Calculated properties

We ran r²SCAN+rVV10 on the reaction O-SnBr3* + H2O → O-SnBr2(OH)* + HBr (co-reactant's ligand exchange; following O-H* + SnBr4 → O-SnBr3* + HBr; the grafted Sn is bonded to one O and two OH of the surface) on β-phase Ga$_2$O$_3$(010) surface after hydroxylation, with areal densities of 5.8 nm⁻² for terminal OH and 5.8 nm⁻² for bridging OH (1.37 nm² cell) (remark: the saddle covers only part of the step) and found that its H-Br distance at the transition state (a bond that the reaction forms) is 2.19 Å, its Sn-O distance at the transition state (a bond that the reaction forms) is 2.30 Å, its O-H distance at the transition state (a bond that the reaction breaks) is 0.99 Å, its Sn-Br distance at the transition state (a bond that the reaction breaks) is 3.14 Å and its lower bound on the transition state's imaginary frequency is 69 cm-1.